First-principles data

compound & space group & method & D$_{calc}$ [g cm⁻³] & mean nearest-neighbor separation [angstrom] & cell length a [angstrom] & unit-cell parameter b [angstrom] & cell length c [angstrom] & average Si-site bond length (6 nearest neighbors) [angstrom] \\
\hline
HfSiGe$_{2}$O$_{8}$ & Cmmm, no. 65 & DFT-r2SCAN & 6.849 & 1.861 & 6.209 & 6.386 & 5.868 & 1.813 \\